Calculated properties

Task: estimate the r2SCAN meta-GGA result for the Co₂Si₃(011) surface in Pcca, orthorhombic (without spin polarization) (remark: perhaps lowered by a distortion).
Answer: surface energy 1.4 J/m^2

Task: estimate the r2SCAN meta-GGA result for the Nb₅Si₃(101) surface in I4/mcm, tetragonal.
Answer: surface energy 2.3 J/m^2

Q: What does r2SCAN meta-GGA give for the W₄Hf₉Se(10-10) surface in P6₃/mmc, hexagonal?
A: The surface energy is 1.8 J/m^2.

Q: What does r2SCAN meta-GGA give for the GaCo₂Fe₈(310) surface in C2/m, monoclinic?
A: The surface energy is 2.5 J/m^2.

Task: estimate the r2SCAN meta-GGA result for the (103) surface of CuHg2BSe4 in I-4.
Answer: surface energy 0.3 J/m^2

Q: What does r2SCAN+rVV10 give for the (100) surface of Sc3BiO in Pm-3m?
A: The surface energy is 0.9 J/m^2.

Task: estimate the r2SCAN meta-GGA result for the SrBa₂SeO₆(110) surface in Fm-3m, cubic.
Answer: surface energy 0.9 J/m^2

Task: estimate the r2SCAN+D4 result for the Pt₃Se₄(0001) surface in R-3m, rhombohedral.
Answer: surface energy 0.3 J/m^2

Q: What does r2SCAN+rVV10 give for the In₅AgS₈(310) surface in F-43m, cubic (remark: perhaps lowered by a distortion)?
A: The surface energy is 0.7 J/m^2.

Task: estimate the r2SCAN meta-GGA result for the PbTi₃N(011) surface in Cmcm, orthorhombic.
Answer: surface energy 1.6 J/m^2

Task: estimate the r2SCAN+rVV10 result for the Hg₃MgSe₄(210) surface in P-43m, cubic.
Answer: surface energy 0.4 J/m^2

Task: estimate the r2SCAN meta-GGA result for the Mo₂Hf₂C₃(10-17) surface in R-3m, rhombohedral.
Answer: surface energy 1.7 J/m^2

Q: What does r2SCAN+rVV10 give for the BiHg₈(101) surface in I4/mmm, tetragonal (remark: perhaps lowered by a distortion)?
A: The surface energy is 0.4 J/m^2.

Q: What does r2SCAN meta-GGA give for the defect chalcopyrite Ga₂HgS₄(100) surface in I-4, tetragonal?
A: The surface energy is 0.5 J/m^2.

Q: What does r2SCAN meta-GGA give for the Hf₄KSe₈(0001) surface in R-3m, rhombohedral?
A: The surface energy is 0.1 J/m^2.

Task: estimate the r2SCAN meta-GGA result for the (001) surface of Fe2Pt3Al in P4/mmm.
Answer: surface energy 2.1 J/m^2